## FeAuNi [I4mm]
SCAN+rVV10 results
heat of formation: -0.02 eV per atom

## Cd₄ZnS₄Se [R3m, rhombohedral]
MACE-MPA-0 (machine-learned potential) results
heat of formation: -0.66 eV per atom

## Li₂LaBiTe₄ [P2/m, monoclinic]
GGA-PBEsol results
heat of formation: -0.92 eV per atom

## Ba₂TiSnS₆ [Fm3̄m, cubic]
SCAN results
remark: doubtful: it includes the strain energy of another functional's geometry
heat of formation: -1.51 eV per atom

## Ta₂W₅ [R3̄m, rhombohedral]
OFR2 results
heat of formation: -0.09 eV per atom

## MgIn₂S₄ [I4̄, tetragonal]
PET-MAD-S 1.6 (machine-learned potential) results
heat of formation: -1.03 eV per atom

## YAuSn [P6₃mc, hexagonal]
HSE06 hybrid DFT results
heat of formation: -0.94 eV per atom

## ZrHf2S2Se4 [C2]
HSE06 hybrid DFT results
remark: doubtful: it includes the strain energy of another functional's geometry
heat of formation: -1.61 eV per atom